Computed values

1. BaHg4Sb2 (C2/m): N12 density of states N(E) averaged over approximately E_F ± 0.2 eV 0.399 states/eV per atom
2. In2Al5As4P3 (R3m): r2SCAN ΔH_f -0.6 eV atom⁻¹
3. CsMnC3N3 (Fm-3m): PBEsol+SOC magnetic moment 0.1 μ_B/atom
4. Pt4Ag3Sn (I4/mmm): r2SCAN density 15.42 g/cm^3, mean nearest-neighbour distance 2.807 Å, lattice constant a 4.138 Å, cell parameter along the c axis 15.38 Å, mean distance between the silver site and the 12 closest atoms 2.865 Å
5. CdHgSSe (R3m): PET-OMat-S (machine-learned potential) bulk modulus B 46 GPa
6. Co₃PtPdNi₇ (Pmmm): EAM (force field) (remark: without LO-TO splitting) maximum zone-center phonon frequency (no LO-TO splitting) 304 cm^-1
7. Ag₂CuSbS₄ (I4̄2m): HSE06 calculated bandgap energy 0.7 eV
8. K₂ZnCoH₆ (P3̄m1): LDA (remark: doubtful: it includes the strain energy of another functional's geometry) ΔH_f -0.3 eV atom⁻¹
9. Cd₃ZnS₃Te (P3m1): Stillinger-Weber (force field) shear modulus (VRH average) 33.13 GPa, Young's modulus E in the Hill approximation 85.79 GPa, elastic constant C11 121.4 GPa, elastic constant C12 49.56 GPa, elastic constant C13 43.12 GPa, elastic constant C33 113.8 GPa
10. KAlTe₂ (P4₂/m), +1.5% biaxial strain parallel to (001): HSE06 atomic volume 51 Å3/atom
11. Ba₄Sr₆PdPt (Pmmm): PBEsol lattice constant a 4.399 Å, lattice parameter b 5.943 Å, cell parameter along the c axis 21.83 Å, density 4.006 g/cm^3, mean nearest-neighbour distance 3.418 Å
12. C₆H₁₈N₈O₆S₂ (P1̄), -2.4% biaxial strain parallel to (001): HSE06+D3 lattice constant a 6.831 Å, lattice parameter b 6.991 Å, cell parameter along the c axis 7.887 Å, density 1.705 g/cm^3, mean nearest-neighbour distance 1.108 Å, shortest N–neighbor distance in the first coordination shell 1.011 Å